* YSc2AlN4 [P2/m, monoclinic]: HSE03 (remark: doubtful: it includes the strain energy of another functional's geometry) excess enthalpy over a mechanical mixture of Cmmm YSc3N4 and Cmmm YAl3N4 81.18 meV per atom
* YScAl2N4 [Cmmm]: HSE03 (remark: doubtful: it includes the strain energy of another functional's geometry) excess enthalpy over a mechanical mixture of Cmmm YSc3N4 and Cmmm YAl3N4 172.4 meV per atom